DFT results

interface of ZnS₀.₃₇₅Se₀.₃₁₂₅Te₀.₃₁₂₅ with Al₀.₁₂₅Ga₀.₈₇₅P₀.₆₈₇₅Sb₀.₃₁₂₅ on a (110) GaAs substrate / HSE06 + spin-orbit coupling (remark: this method failed a lab check: barrier for electrons) / Ec(second layer) - Ec(first layer): 0.243 eV
I4/mcm Hf2Ge(101) on P-3m1 BaMg2Bi2(0001) / r2SCAN+rVV10 with HSE06 band edges (remark: this method failed a lab check: a barrier's change between two metals on one substrate) / p-type Schottky barrier: 0.12 eV
Y₂MoO₃(SeO₃)₃ [P1̄], niobium incorporated on the molybdenum sublattice (Nb_Mo), in the growth that favours it most / r2SCAN with HSE06 band edges (remark: further charges may be stable) / formation energy at the VBM for charge state -1: 2.85 eV
ScMnGa [Imma] / r²SCAN (remark: With all its spins parallel, the crystal lies 35 meV per spin above this order in r2SCAN, which is far less than in the model. So its spins don't follow the model, and none of these values can be relied on) / TN: 399 K / mean-field ordering temperature: 714 K / ΘCW: -789 K / fastest spin-wave speed: 53 km s⁻¹
Y4Ir2Au [R-3m], 197Au Mössbauer spectrum / r²SCAN / ΔEQ(Au): -0.05 mm/s / electric field gradient Vzz at Au: -0.48 ×10²¹ V/m² / (Vxx − Vyy)/Vzz at the Au site: 0.00
NaFeIO₆ [P312] / r²SCAN / abs(m_spin) on Fe (SOC): 1.66 Bohr magnetons / net spin moment μS from a spin-orbit calculation: 2.00 μB per formula unit
Ca₅In₂Sb [I4/mcm] / r²SCAN / number of electrons in occupied 5s states per In atom: 1.5 / occupied In 5s band center relative to the Fermi level: -5.25 eV / number of electrons in occupied 5p states per In atom: 3.4 / occupied In 5p band center relative to the Fermi level: -1.16 eV / number of electrons in occupied 5s states per Sb atom: 1.8 / occupied Sb 5s band center relative to the Fermi level: -9.10 eV
Cs₃KAu₆S₅ [P31m], Mössbauer hyperfine parameters of 197Au / r2SCAN+rVV10 / ΔEQ(Au): -5.87 mm/s / electric field gradient Vzz at Au: -55.3 ×10²¹ V/m² / (Vxx − Vyy)/Vzz at the Au site: 0.11
LiTi₂O₄ spinel / HSE06+D3 / a: 8.321 Å [measured: a = 8.405 Å (spinel, 300 K)]
Sc2PtSi2 [Immm] / r²SCAN / (Vxx − Vyy)/Vzz at the Si site: 0.22
FeCo₄Al₅ [P4/mmm] / r2SCAN + spin-orbit coupling / magnetocrystalline anisotropy K: -0.053 MJ/m³ / magneto-crystalline anisotropy energy E_MCA: -0.0076 meV per magnetic atom
Rb2MnBr6 [Fm-3m] / r2SCAN + spin-orbit coupling / m_orb(Br) for M ∥ [1 1 1̄]: 0.011 Bohr magnetons / m_orb(Br) for M ∥ [1 1̄ 0]: 0.011 Bohr magnetons
Cu₂CdGeSe₃S [Cm] / r²SCAN / rms atomic displacement of copper per Cartesian direction at 0 K: 0.055 Å / rms atomic displacement of cadmium per Cartesian direction at 0 K: 0.046 Å / rms atomic displacement of germanium per Cartesian direction at 0 K: 0.041 Å / rms atomic displacement of selenium per Cartesian direction at 0 K: 0.043 Å / rms atomic displacement of sulfur per Cartesian direction at 0 K: 0.051 Å
Zr₂PdSb₃ [P4̄m2] / r²SCAN / energy of the lowest plasmon mode: 16.49 eV
Ca₂CoIrO₆ [P1̄], Mössbauer hyperfine parameters of 193Ir / r²SCAN / ΔEQ(Ir): 0.51 mm/s / electric field gradient Vzz at Ir: 2.96 ×10²¹ V/m² / (Vxx − Vyy)/Vzz at the Ir site: 0.85
Na₂RuOsO₆ [P2₁/c], Mössbauer hyperfine parameters of 189Os / r²SCAN / Os Mössbauer quadrupole coupling constant e²qQ: 2.50 mm/s / electric field gradient Vzz at Os: 3.51 ×10²¹ V/m² / (Vxx − Vyy)/Vzz at the Os site: 0.55
Ba3LaO4 [Pmn21] / r²SCAN / volume per atom: 24 Å³ per atom
tetragonal NbAs(001) on top of bcc Nb(110) / r2SCAN+rVV10 (remark: the work of separation and contact potential missed their lab checks) / separation work: 3.36 J/m^2 / contact potential: -0.25 eV
NaSr₃PtO₆ [R3̄c] / HSE / computed VBM–CBM gap: 0.6 eV
Na₄CrO₄ [P1̄] / r2SCAN + spin-orbit coupling / magnetocrystalline anisotropy K: 0.0056 MJ/m³ / magneto-crystalline anisotropy energy E_MCA: 0.0043 meV per magnetic atom
PtCuAgAu [P4mm], Mössbauer hyperfine parameters of 197Au / r²SCAN / ΔEQ(Au): 0.72 mm/s / electric field gradient Vzz at Au: 6.81 ×10²¹ V/m² / (Vxx − Vyy)/Vzz at the Au site: 0.00
RbMnS2 [C2/c] / r2SCAN+rVV10 / volume per atom: 26 Å³ per atom
LaCu₄Au₈ [I4/mmm] / r²SCAN / electric field gradient Vzz at La: -0.34 ×10²¹ V/m² / magnitude of the La quadrupole coupling constant: 1.68 MHz / frequency of the uppermost La NQR line: 0.361 MHz
Rb₂Ce₂ScS₆ [C2/m] / HSE / largest sphere-integrated Ce moment magnitude: 0.99 Bohr magnetons